{"compound": "thermal AB-cycle ALD of CoSi (A = Co(CH2CHCH2)(CO)3, B = SiH3N(CH3)2) on Co/Si-terminated CoSi(100)", "system": "doses: 10 Pa for 2 s then 100 Pa for 10 s, with 5 s purges", "method": "a mean-field microkinetic model on rev-vdW-DF2 (worse than guessing on published processes)", "remark": "this model missed its lab check; growth from the precursor alone may be false; the model has no sink for the precursor's carbon, so any that stays limits growth; self-limited growth, off the film's composition, with solid C favoured", "net Co growth per cycle (200 °C) [atoms/nm²]": 0.96, "net Si growth per cycle (200 °C) [atoms/nm²]": 1.9}
{"compound": "thermal ALD of CoSi2 on Co/Si-terminated CoSi2(110) from Co(EtCp)2, then Si3H8", "system": "doses: 10 Pa for 2 s then 100 Pa for 10 s, with 5 s purges", "method": "a mean-field microkinetic model on RPBE//rev-vdW-DF2 (worse than guessing on published processes)", "remark": "this model missed its lab check; growth from the precursor alone may be false; the model has no sink for the precursor's carbon, so any that stays limits growth; no growth of CoSi2; that may be false, as this functional puts deposition too far uphill; not yet steady", "net Co growth per cycle (100 °C) [atoms/nm²]": 0.00, "net Si growth per cycle (100 °C) [atoms/nm²]": 0.0089}
{"compound": "cobalt thermal ALD on the Co(0001) surface by alternating Co(CO)3(NO) and CH3CH2OH pulses", "system": "doses: 10 Pa for 2 s then 100 Pa for 10 s, with 5 s purges", "method": "a mean-field microkinetic model on rev-vdW-DF2 (worse than guessing on published processes)", "remark": "this model missed its lab check; may miss an oxide, with no Hubbard U; the model has no sink for the precursor's carbon, so any that stays limits growth; self-limited growth, with solid CoN (which is unstable to its elements at 300 °C, and so stands for an impure film) favoured", "net Co growth per cycle (200 °C) [atoms/nm²]": 0.41}